Computed values

SnSi$_{2}$O$_{6}$ in C222 was studied in revTPSS (remark: doubtful: it includes the strain energy of another functional's geometry), where its energy of mixing from SiO2 and SnO2 in the P6222 structure equals 3.874 meV/atom.